Computed values

formula & symmetry & system & theory & remark & result \\
\hline
amorphous oxide with a metal composition of In:Ga:Zn = 1:3:6 & - & Zn atom (with a share of the trapped electrons; neighbours O at 1.99, 2.00 and 2.07 Å; nearest metal Zn at 2.50 Å; 1.88 Å from the defect) at an O vacancy (charge 0; the missing O was bonded to 1 Ga and 3 Zn; nearest metals Zn at 1.5 Å, Zn at 1.6 Å, Zn at 1.9 Å, Ga at 2.6 Å and Zn at 3.1 Å) & DFT-r2SCAN & such values missed their lab check; a learned potential made the glass; includes a lasting rearrangement of the glass & electric quadrupole interaction constant C_Q(⁶⁷Zn) -15.3 MHz; EFG asymmetry parameter η 0.82 \\
InGaZnO4 (amorphous, low density, 4.75 g/cm³) & - & O atom (of a hydroxyl; neighbours Zn at 2.08 Å (which has 4 O), Zn at 2.13 Å (4 O), In at 2.17 Å (5 O); H at 0.971 Å; 0.97 Å from the defect) at interstitial H (charge -1; as a hydroxyl; nearest metals Zn at 2.5 Å, In at 2.6 Å, Zn at 2.6 Å, In at 3.0 Å and Zn at 3.0 Å) & DFT-r2SCAN & such values missed their lab check; a learned potential made the glass; it may ionize in a larger cell; metals trap two of the electrons, and in HSE06 such forms are almost never as stable as charge +1 & ¹⁷O quadrupolar coupling constant C_Q -6.33 MHz; EFG asymmetry parameter η 0.55 \\
splitting of chemisorbed SiClF into adsorbed SiCl and a fluorine adatom on Si-terminated MoSi2(112) with the tetragonal structure & - & - & r2SCAN+rVV10//rev-vdW-DF2 & not checked against measurements; the surface itself rearranges & energy of reaction with all species adsorbed separately -0.26 eV \\
gaseous RuCl2(NH2)⁺ & - & triplet, cation of: amidodichlororuthenium & ωB97M-V//ωB97X-D3(BJ) & the singlet is spin-contaminated, so the true gap is probably about twice this & triplet-to-singlet electronic energy change 0.30 eV \\
reaction Mo((CH3)3CN)2(N(CH3)2)* → Mo((CH3)3CN)2* + N(CH3)2* on Mo(321) & - & - & RPBE//rev-vdW-DF2 & - & forward activation barrier from the adsorbed reactant 0.49 eV \\
a-Si3N4 with 4.3 NH2/nm² and 4.3 NH/nm² & - & reaction N-H* + MoO2(acac)2 → N-MoO2(acac)* + Hacac (MoO2(acac)2 = bis(acetylacetonato)dioxomolybdenum) at a full inhibitor layer of acetylacetone (enol) (bound by Hacac + NH2* → C5H7O2* + NH3; 3.4 per nm²), less one molecule per cell,, surface cell area 1.16 nm² & ωB97M-V//r2SCAN+rVV10 & not checked against measurements; its edge-sharing tetrahedra may be unusually reactive; one patch of a glass that a learned potential made; the slab has a lower form & E_TS − E(separated reactants) 1.08 eV; change in transition-state energy due to the inhibitor (inhibited − uninhibited, most favorable site on each) 1.57 eV; energy of the adsorbed products relative to the separated reactants -0.13 eV; overall energy change of reaction from isolated reactants to isolated products 0.36 eV \\
Σ13 (320)/[001] symmetric tilt boundary in a bcc tungsten bicrystal & - & - & DFT-PBEsol & the same calculation in r2SCAN missed its lab check & E_GB 2.433 J/m2 \\
amorphous SiO2 on amorphous InGaZnO4 & - & O atom (bonded to 1 Ga at 1.83 Å, 1 Zn at 2.03 Å and 1 In at 2.15 Å; 2.7 Å from the defect's centre; 3.9 Å into the amorphous InGaZnO4 from the interface) at an O vacancy with added H (charge +3; 1.8 Å into the amorphous InGaZnO4 from the interface) in a stack & DFT-HSE06 & one small model of the interface; includes a wider rearrangement of the stack; atoms move off their sites; the passivant doesn't stay bonded at the defect & ground-state IAO charge of O -0.95 e \\
gas-phase dissociative electron attachment e⁻ + TeH(OMe) → TeH + OCH3⁻ & - & - & PBE0-D3(BJ)//ωB97X-D3(BJ) & not checked against measurements & 0 K thermochemical threshold energy 0.48 eV \\
AlCl3 adsorbed on fluorinated monoclinic ZrO2(001), with 7.5 bridging F per nm² & - & coverage 0.93 per nm², intact & r2SCAN+rVV10 & - & slab deformation energy 0.71 eV; energy cost of distorting the adsorbate from its free geometry to its adsorbed geometry 0.76 eV; adsorbate-slab interaction energy, excluding deformation energies -3.79 eV; non-local dispersion part of the adsorption energy -0.41 eV; ΔZPE_ads 0.04 eV; highest normal-mode wavenumber of the adsorbate in the harmonic approximation 763 cm⁻¹ \\
dissociative ionization of gas-phase MoO(NH2) by electron impact to give Mo(NH2)⁺ + O + 2e⁻ & - & - & r2SCAN-D4//ωB97X-D3(BJ) & not checked against measurements & 0 K thermochemical threshold energy 13.41 eV \\
substrate-free SnO2 film (tetragonal rutile, P42/mnm) with (100) orientation and 6 layers of cations & - & 2×1 supercell, 2 HF adsorbed on each surface per 30 Å² cell & r2SCAN+rVV10 & not checked against measurements & cation interlayer relaxation Δd_1,2 vs. bulk (counted from the surface inward, top and bottom averaged) -0.4 %; cation interlayer relaxation Δd_2,3 vs. bulk (counted from the surface inward, top and bottom averaged) -0.2 %; cation interlayer relaxation Δd_3,4 vs. bulk (counted from the surface inward, top and bottom averaged) -0.1 % \\
amorphous Ga2O3 (a-Ga2O3) & - & Ga atom (bonded to 6 O at 1.91 to 2.10 Å), defect-free, melt-quenched sample 1 & LAK on r2SCAN geometries & such values missed their lab check; a learned potential made the glass & ⁷¹Ga quadrupole coupling C_Q (eQV_zz/h) 7.4 MHz \\
gas-phase dissociative ionization e⁻ + Ge(vinyl)3 → Ge(vinyl)2⁺ + C2H3 + 2 e⁻ & - & - & B2GP-PLYP-D3(BJ)//ωB97X-D3(BJ) & not checked against measurements & 0 K thermochemical threshold energy 10.09 eV \\
•Si≡N3 defect near the interface of Si3N4 on polar-face Al0.25Ga0.75N & - & Si3N4/Al0.25Ga0.75N interface #2 (N-polar, (000-1)), 5.1 Å on the amorphous Si3N4 side & DFT-r2SCAN & one site in one model; shallow levels aren't counted & thermodynamically stable charge state for E_F at the Al0.25Ga0.75N valence band maximum 1 e; most stable defect charge when the Fermi energy is at the bottom of the Al0.25Ga0.75N conduction band -1 e \\
aluminum nitride (AlN) & P63mc & substitutional Sb on the Al site at the (11-20) prismatic stacking fault, 1/2[1-101] shift, net charge 0 in units of the elementary charge & HSE06 on r2SCAN geometries & not checked against measurements & segregation energy at the site closest to the fault plane (negative = bound) -1.506 eV \\
interstitial O in amorphous In-Zn oxide (In:Zn = 2:1) & - & mean over sites, Fermi level at the conduction band minimum, against ½O2 & DFT-HSE06 & a learned potential made the glass; not checked against measurements, and a related check on crystals missed & E_f (q = 0) 0.77 eV; E_f (q = -2) -0.32 eV \\
amorphous In-Ga oxide (In:Ga = 3:1) & - & O atom (neighbours In at 2.17 Å (which has 4 O), In at 2.20 Å (6 O), In at 2.21 Å (5 O), In at 2.42 Å (5 O); 2.63 Å from the defect) at an O vacancy (charge 0; the missing O was bonded to 3 In; nearest metals In at 1.8 Å, In at 2.2 Å, In at 2.3 Å, In at 2.8 Å and Ga at 3.8 Å) & DFT-r2SCAN & not checked against measurements; a learned potential made the glass; with the core hole its sign may differ & initial-state ΔBE(O 1s) vs. the O mean in the defect-free film 0.43 eV; O 1s binding energy shift in the initial-state approximation, relative to the same atom without the defect 0.34 eV \\
gas-phase ion-pair formation e⁻ + SiH2MeCl → SiH2Cl⁺ + CH3⁻ + e⁻ & - & - & CCSD(T)//ωB97X-D3(BJ) & not checked against measurements & 0 K thermochemical threshold energy 11.67 eV \\
SnI3⁻ + Br dissociation channel of isolated SnBrI3⁻ & - & - & ωB97M-V//ωB97X-D3(BJ) & not checked against measurements & energy change on dissociation at 0 K 1.62 eV \\
amorphous oxide with a metal composition of In:Ga:Zn = 5:1:6 & - & O atom (bonded to 4 Zn at 1.89 to 2.09 Å), defect-free, melt-quenched sample 3 & LAK on r2SCAN geometries & such values missed their lab check; a learned potential made the glass & ¹⁷O quadrupolar coupling constant C_Q -2.75 MHz \\
amorphous oxide with a metal composition of In:Ga:Zn = 2:2:1 & - & O atom (bonded to 2 In, 1 Ga and 1 Zn; 3.63 Å from the defect) at interstitial H (charge -1; as H on metal; nearest metals Zn at 1.9 Å, In at 1.9 Å, In at 2.1 Å, In at 3.2 Å and In at 3.3 Å) & DFT-r2SCAN & such values missed their lab check; a learned potential made the glass; usually not the lowest form at this charge & ¹⁷O quadrupolar coupling constant C_Q -0.89 MHz; EFG asymmetry parameter η 0.48 \\
reaction WFCl4(g) + e⁻ → WCl4(g) + F⁻(g) & - & - & B2GP-PLYP-D3(BJ)//ωB97X-D3(BJ) & not checked against measurements & 0 K thermochemical threshold energy 0.99 eV \\
gas-phase dissociative electron attachment e⁻ + ZnMePh → ZnPh⁻ + CH3 & - & - & ωB97M-V//ωB97X-D3(BJ) & not checked against measurements & 0 K thermochemical threshold energy 2.00 eV \\
ordered Hf0.5Zr0.5O2 & Pc & N in an interstitial position, polar orthorhombic phase, Hf and Zr in alternate (001) planes, charge 0, spin 1/2, about C1 symmetry, nucleus: Zr with 7 O at 2.02 to 2.25 Å and 1 N at 2.89 Å, 2.89 Å from the atom with the most spin & r2SCAN on HSE06 geometries & the isotropic part lacks core polarization; in a test radical the isotropic part was over 25% off the all-electron value & ⁹¹Zr dipolar hyperfine term T (A∥ = a_iso + 2T) -1.64 MHz \\
monoclinic (P21/c) HfO2 with Al on 6.25% of the cation sites and Ta on 6.25% of the cation sites & - & stress-free, one quasi-random Hf28Al2Ta2O64 cell & DFT-PBEsol & not checked against measurements & mean optical dielectric constant 4.96 \\
bare C54-TiSi2(001) & - & tetrakis(dimethylamido)hafnium adsorbed on a full inhibitor layer of (dimethylamino)trimethylsilane (bound by SiMe3(NMe2) → SiC3H9* + C2H6N*; 1.3 per nm²), 1.57 nm² cell & transition-state theory on rev-vdW-DF2//r2SCAN+rVV10 & not checked against measurements; the slab has a lower form; with estimated vibrations & log10[k_des,mol (s⁻¹)] at 150 °C 12.9 \\
gas-phase addition of HCl to MoO2Cl2 to form MoO(OH)Cl3 & - & - & CCSD(T)//ωB97X-D3(BJ) & not checked against measurements; part of the path wasn't followed, so the barrier may be higher; its basis overbinds saddles with such heavy atoms, so the barrier is probably too low & 298 K activation enthalpy for the singlet channel measured from the separated-reactant asymptote 69.4 kJ/mol \\
gaseous Ru(tBu-dad) & - & name: (1,4-di-tert-butyl-1,4-diazabutadiene)ruthenium & B2GP-PLYP-D3(BJ)//ωB97X-D3(BJ) & the singlet is spin-contaminated, so the true gap may differ much; a ground state's spin is unsure & triplet-to-singlet electronic energy change 0.14 eV \\
polar o-Hf0.25Zr0.75O2 with 3.12% of the cations replaced by Ce & - & zero stress, one Zr24Hf7CeO64 SQS supercell, coherent switching path through the t-phase & DFT-PBEsol & not checked against measurements & ferroelectric switching barrier 42.7 meV per formula unit; energy of the polarization-reversed state with respect to the starting state, for a fixed dopant arrangement -0.2 meV per formula unit; spontaneous polarisation along c, taken as half the switched charge 53.2 μC/cm2 \\
Ru(0001) slab with an ordered (2×2) overlayer of O adatoms in threefold hcp positions (¼ monolayer) & - & surface Ru atom (bonded to H and 9 Ru; 1.2 Å below the adsorbate-free surface's top heavy atom; one of 2 alike) beside reacted SiH3 (split into SiH2 (on O and Ru) and H (on Ru)), coverage 0.99 × 10¹⁴ cm⁻² & r2SCAN+rVV10 & other products may be lower & Ru–H bond length 1.93 angstrom; minimum bond distance r_min(Ru–Ru) 2.54 angstrom; d_max(Ru–Ru) 2.73 angstrom \\
Pca2₁ HfO2 with 6.25% Al on cation sites, compensated by vacancies on 1.56% of O sites & - & biaxially strained (+2%) (001) film, single Hf30Al2O63 SQS, coherent polarization reversal, O-crossing path through Pbcm (cation planes traversed) & r2SCAN+rVV10 & - & cell volume per cation at the saddle point 32.81 Å3; theoretical energy band gap (at the transition state) 3.87 eV \\